Calculated properties

CoPt$_3$B$_4$ (space group Pm, No. 6) | DFT-PBEsol | mean distance from the Pt site to its 7 nearest neighbours: 2.388 Å